Computed values

* HF + O=C(O)C(F)Cl (230 °C, 5000 Pa): B3LYP-D3(BJ) saddle energies with OrbMol vibrations in Eyring rates (remark: the pressure is the additive's, beside 1,000 Pa of HF) share of the nitride etch rate (ER) from the helper molecule 0.95, log₁₀ of the selectivity S for nitride 4.37
* BaCl2·H2O (Pnma): r2SCAN calculated minimum direct energy gap 5.91 eV
* rhombohedral TiZnF$_{6}$ (R$\bar{3}$, no. 148): r²SCAN+rVV10 ρ 3.88 g/cm^3, energy relative to the most stable decomposition products -50 meV per atom, cohesive energy of the solid 4.80 eV per atom
* tetragonal Zr$_{2}$Si$_{2}$AsTe (P4/nmm, no. 129), (001) face: r2SCAN γ$_{surf}$ 0.07 J m⁻²
* GaAs doped with Ge to 2.3×10¹³ cm⁻³ at a strain of +0.6%: VASP (PBEsol) (remark: the next with an even envelope) level spacing ΔE (ground to next level) 15.7 meV
* tetragonal InMg$_{2}$AgTe$_{4}$ (I$\bar{4}$, no. 82): r2SCAN net spin moment 0.00 μB/atom
* orthorhombic ZnCdSrF$_{6}$ (Cmc2$_{1}$, no. 36): r2SCAN formation energy per atom -3.09 eV per atom
* monoclinic V$_{2}$CaO$_{6}$ (C2/m, no. 12): evGW0 from r²SCAN minimum direct band gap (evGW0) 5.75 eV
* (H3O)Cl (R3m): HSE06 calculated bandgap 6.82 eV
* orthorhombic AuAgI$_{2}$ (Ibam, no. 72): r²SCAN+rVV10 ρ 7.35 g/cm^3, energy relative to the most stable decomposition products -2 meV per atom, cohesive energy of the solid 2.63 eV per atom
* cubic PbK$_{2}$Cl$_{6}$ (Fm$\bar{3}$m, no. 225): HSE06 calculated bandgap 2.22 eV
* Pt$_{3}$Au/Ru(0001) slab strained by +1.5% and held at 120 °C: RPBE energy change of the most favourable swap with the second atomic layer 1.09 eV